{"compound": "wurtzite-structure ZnO with 25% of its cation sites occupied by Be", "system": "(0001) film, εxx = εyy = +2%, single SQS cell (Zn36Be12O48), single ferroelectric domain", "method": "PBEsol", "remark": "the same calculation in r2SCAN+rVV10 missed its lab check", "substrate-clamped piezoelectric constant d33,f in the out-of-plane direction [pm/V]": 6.76}
{"compound": "wurtzite GaN with Sc on 33.3% of the cation sites", "system": "(0001) film at 0% biaxial strain, one quasi-random Ga32Sc16N48 cell, single domain", "method": "r2SCAN+rVV10", "remark": "this method missed its lab check", "substrate-clamped piezoelectric constant d33,f in the out-of-plane direction [pm/V]": 7.49}